{"formula": "Sr3Ga2P4 (001) surface", "sg": "C2/c, no. 15", "case": "terminated by half a plane of Sr, with GaP beneath, from the bulk band edges", "xc": "HSE06", "CBM depth below vacuum [eV]": 1.97}
{"formula": "ordered Mg0.5Zn0.5S (10-10) surface", "sg": "P3m1, no. 156", "case": "MgS-terminated, with ZnS beneath, from the bulk band edges", "xc": "HSE06", "CBM depth below vacuum [eV]": 2.77}
{"formula": "ordered Ba0.25Sr0.75O (110) surface", "sg": "Pm-3m, no. 221", "case": "terminated by half a plane of Sr2O2, with BaSrO2 beneath, from the bulk band edges", "xc": "HSE06", "CBM depth below vacuum [eV]": -0.06}
{"formula": "gamma-TeO2 (001) surface", "case": "O-terminated, with Te beneath, from the bulk band edges", "xc": "r²SCAN", "CBM depth below vacuum [eV]": 3.78}
{"formula": "SmCrS3 (100) surface", "sg": "Pnma, no. 62", "case": "S-terminated, with Sm beneath, from the bulk band edges", "xc": "r²SCAN", "remark": "4f levels left out", "CBM depth below vacuum [eV]": 5.11}
{"formula": "BaSrMgSbP", "sg": "Cmc21", "case": "(100) surface, ending in BaSrMgSbP over BaSrMgSbP, from the bulk band edges", "xc": "r2SCAN+rVV10", "CBM depth below vacuum [eV]": 2.47}
{"formula": "TiGe2O6 (100) surface", "sg": "C2/c, no. 15", "case": "terminated by 2 O, with Ge beneath, from the bulk band edges", "xc": "r²SCAN", "CBM depth below vacuum [eV]": 4.53}
{"formula": "BaCuTe2O7 (010) surface", "sg": "Ama2, no. 40", "case": "terminated by half a plane of O, with O beneath, from the bulk band edges", "xc": "r²SCAN", "CBM depth below vacuum [eV]": 5.90}
{"formula": "bonshtedtite (Na3Fe(CO3)(PO4))", "case": "(001)-oriented surface, NaO-terminated, with C and O beneath, from the bulk band edges", "xc": "r2SCAN+U", "CBM depth below vacuum [eV]": -0.17}
{"formula": "NiPS3 (001) surface", "sg": "C2/m, no. 12", "case": "terminated by 3 S, with P beneath, from the bulk band edges", "xc": "HSE06", "CBM depth below vacuum [eV]": 3.84}
{"formula": "SrCaMn2O6 (110) surface", "sg": "Pmc21, no. 26", "case": "O-terminated, with half a plane of Mn and O beneath, from the bulk band edges", "xc": "r2SCAN+U", "CBM depth below vacuum [eV]": 4.83}
{"formula": "CaV4O9 (001) surface", "sg": "P4/n, no. 85", "case": "Ca-terminated, with 4 O and 4 V beneath, from the bulk band edges", "xc": "r2SCAN+U", "CBM depth below vacuum [eV]": 1.98}
{"formula": "BaAgSb (0001) surface", "sg": "P63/mmc, no. 194", "case": "terminated by half a plane of Ba, with AgSb beneath, from the bulk band edges", "xc": "r2SCAN+rVV10", "remark": "The ionisation energy lies outside the usual range, so it may be wrong", "CBM depth below vacuum [eV]": 0.95}
{"formula": "Bi2SeS2 (0001) surface", "sg": "R-3m, no. 166", "case": "S-terminated, with Bi beneath, from the bulk band edges", "xc": "r2SCAN+rVV10", "CBM depth below vacuum [eV]": 5.27}
{"formula": "BiCr3(BO3)4", "sg": "R32", "case": "(11-23) surface, ending in 2 O over half a plane of O, B (out of BO) and 2 Cr, from the bulk band edges", "xc": "HSE06", "CBM depth below vacuum [eV]": 2.57}
{"formula": "Al2O3", "sg": "Pbcn", "case": "(101) surface, ending in O over Al, from the bulk band edges", "experiment": "Al2O3 (phase not stated): electron affinity = 1.35 eV", "xc": "r²SCAN", "CBM depth below vacuum [eV]": 1.15}
{"formula": "BaCa2MgSi2O8 (0001) surface", "sg": "P-3, no. 147", "case": "terminated by half a plane of BaO2, with Si beneath, from the bulk band edges", "xc": "r²SCAN", "CBM depth below vacuum [eV]": 0.11}
{"formula": "SrV(PO4)2 (11-1) surface", "sg": "C2/m, no. 12", "case": "O-terminated, with half a plane of Sr and PO beneath, from the bulk band edges", "xc": "r2SCAN+U", "CBM depth below vacuum [eV]": 5.35}
{"formula": "cubic Mg3P2 (110) surface", "case": "Mg2P-terminated, with Mg2P2 beneath, from the bulk band edges", "xc": "HSE06", "CBM depth below vacuum [eV]": 3.10}
{"formula": "CuMnCrO4 (110) surface", "sg": "Imma, no. 74", "case": "MnCrO2-terminated, with 2 O beneath, from the bulk band edges", "xc": "HSE06", "CBM depth below vacuum [eV]": 4.59}
{"formula": "Ba4TiRu3O12 (01-12) surface", "sg": "R-3m, no. 166", "case": "BaO2-terminated, with O beneath, from the bulk band edges", "xc": "r²SCAN", "CBM depth below vacuum [eV]": 3.56}
{"formula": "stannite Cu2FeSnS4 (101) surface", "case": "terminated by half a plane of Sn, with S beneath, from the bulk band edges", "xc": "r²SCAN", "CBM depth below vacuum [eV]": 4.84}
{"formula": "MnFe3O5 (001) surface", "sg": "Cmcm, no. 63", "case": "O-terminated, with Fe beneath, from the bulk band edges", "xc": "r2SCAN+U", "CBM depth below vacuum [eV]": 4.13}
{"formula": "BaSnS3 (011) surface", "sg": "Pnma, no. 62", "case": "S-terminated, with Sn beneath, from the bulk band edges", "xc": "r2SCAN+rVV10", "CBM depth below vacuum [eV]": 4.64}